Calculated properties

* (110)-oriented ZrW2MoN2 surface (P4mm), thickness t = 6.4 Å: rev-vdW-DF2 (remark: doubtful: it includes the strain energy of another functional's geometry) surface energy 2.2 J/m²
* (010)-oriented Cu2GeS2Se surface (Imm2), thickness t = 16.8 Å: DFT-LDA (remark: doubtful: it includes the strain energy of another functional's geometry) surface energy 0.6 J/m²
* Sr2In3Bi2 (C2/m): r2SCAN meta-GGA lattice constant a 11.82 Å, lattice constant b 5.284 Å, lattice constant c 7.443 Å, density 6.882 g/cm³, mean distance to the nearest neighbour 3.144 Å, β of the conventional cell 103.3 °
* Hf3Ta2NbC6 (P3m1), Ti substituting for Hf (site 2 of 3), 1 of 9 replaced: OFR2 density of states within about 0.4 eV of the Fermi level 0.255 states/eV per atom
* NaO3 (Imm2): HSE03 computed band gap 0.0 eV
* Mo3S5Te (Cm): r²SCAN+D3(BJ) volume 19 Å³ per atom
* AgPbSeF (P4/nmm), (100) surface, 8.2 Å film: MACE-MPA-0 (machine-learned potential) surface energy 0.3 J/m²
* Ag8Cu, (100)-oriented film, ~9 Å thick ({731} of the parent cubic lattice), outermost Ag replaced by Zn: r2SCAN meta-GGA density of states within about 0.2 eV of the Fermi level 0.269 states/eV per atom
* MnTa2S6 (C2/m): HSE06+D3(BJ) density of states within about 0.2 eV of the Fermi level 0.134 states/eV per atom, spin polarisation near the Fermi level -71.05 %, largest spin moment on one atom 2.107 μB
* CrNiN2 (I-42d), neutral missing Cr atom, 32 atoms per supercell: r2SCAN meta-GGA (remark: doubtful) density of states within about 0.4 eV of the Fermi level 0.388 states/eV per atom, spin polarisation near the Fermi level -50.61 %, net spin moment of the cell 5.91 μB, largest spin moment on one atom 1.406 μB
* (001)-oriented Sc3SeS2 surface (Immm), thickness t = 22.2 Å: MS-B86bl computed band gap 0.0 eV
* GaB2P3 (Cm), Sn substituting for P (site 2 of 6), 1 of 12 replaced: DFT-LDA (remark: doubtful: it includes the strain energy of another functional's geometry) substitution energy 2.2 eV